Ac2ONF (#156) was studied in r²SCAN, where its per-atom electron population of the occupied Ac(6d) states equals 1.3, its actinium 6d band centre (filled states only, valence band top at zero) equals -2.45 eV, its per-atom electron population of the occupied Ac(5f) states equals 0.4, its actinium 5f band centre (filled states only, valence band top at zero) equals -2.29 eV, its per-atom electron population of the occupied O(2p) states equals 4.6 and its oxygen 2p band centre (filled states only, valence band top at zero) equals -2.87 eV.
NbOCl2 (#5) was studied in r2SCAN+rVV10, where its formation energy relative to the convex hull equals 0.0 meV/atom, its cohesive energy equals 5.19 eV atom⁻¹ and its ρ_calc equals 3.71 g cm⁻³.
NiRhSn4 intermetallic (#140) was studied in r²SCAN, where its ε2 at 3 eV excluding the intraband (Drude) term equals 20 and its ε2 at 5 eV excluding the intraband (Drude) term equals 11.
Within r²SCAN, Y3RhPt2Ga2Sn (#38) is found to have an average QTAIM charge of Y of 1.73 e, an average QTAIM charge of Rh of -1.25 e, an average QTAIM charge of Pt of -1.84 e, an average QTAIM charge of Ga of -0.07 e and an average QTAIM charge of Sn of -0.11 e.
Within r²SCAN, CaAu2Al intermetallic (#62) is found to have an ωp of 3.88 eV, an rms Fermi velocity ⟨v_F²⟩^(1/2) of 6.32 ×10⁵ m/s, a product of resistivity and mean free path of 21.8 ×10⁻¹⁶ Ω m², a min. plasma freq. of 2.91 eV, a plasma frequency along the direction where it is highest of 4.87 eV and a resistivity–mean free path product along the best axis of 14.5 ×10⁻¹⁶ Ω m².
Within HSE06, gadolinium niobium oxide (Gd3NbO7) (#63) is found to have a theoretical bandgap of 4.3 eV.
Rb2TmTe3O12 (#166) was studied in r²SCAN (remark: 4f levels left out), where its theoretical electronic band gap Eg with SOC included equals 0.00 eV.
BaMnP2S8 (#147) was studied in r²SCAN, where its theoretical bandgap equals 0.5 eV.